amorphous In-Ga-Zn oxide (In:Ga:Zn = 5:1:6), O atom (neighbours Zn at 1.90 Å (which has 3 O), Zn at 1.91 Å (3 O), Zn at 1.98 Å (5 O), In at 2.23 Å (5 O); 3.08 Å from the defect) at an O vacancy (charge +2; the missing O was bonded to 4 Zn; nearest metals Zn at 2.5 Å, Zn at 2.6 Å, Zn at 2.6 Å, Zn at 2.9 Å and Zn at 3.0 Å)
functional: r2SCAN
remark: such values missed their lab check; a learned potential made the glass; the sign means little, as η is near 1
quadrupole coupling C_Q of ¹⁷O: 1.78 MHz
field-gradient asymmetry η: 0.86